Computed values

Compound & Symmetry & measured & Method & Energy of formation [eV per atom] \\
\hline
triclinic SrLa12Sn2TcO24 & P-1 & - & r2SCAN meta-GGA & -3.2 \\
stage-1 cesium graphite & - & CsC8 (phase not stated): formation enthalpy = -84.5 kJ/mol (from graphite and excess metal) & r2SCAN+rVV10 & -0.1 \\
monoclinic MnTi7O16 & P2_1/m & - & r2SCAN meta-GGA & -3.1 \\
orthorhombic Ba7Ag2Bi & Cmc2_1 & - & r2SCAN+rVV10 & -0.4 \\